Computed values

InTlSr2I6 (R3, No. 146), neutral Sr vacancy (V_Sr) (site 2 of 2), pure-element reservoirs, 30-atom supercell by DFT-PBEsol -> E_f 4.8 eV